First-principles data

When Ga₄TeSe₃ [Cm] is calculated with r2SCAN meta-GGA (remark: doubtful: it includes the strain energy of another functional's geometry), the energy of formation is -0.61 eV/atom. We ran GGA-PBE on a sheet of Sc2SeTeS (remark: doubtful: it includes the strain energy of another functional's geometry) and found that its energy of formation is -1.54 eV/atom. When HfZrN₂ [P3m1] is calculated with WC (remark: doubtful: it includes the strain energy of another functional's geometry), the energy of formation is -1.93 eV/atom. When Al₂B₂Sb₃P [Fmm2] is calculated with MACE-MPA-0 (machine-learned potential), the energy of formation is 0.11 eV/atom.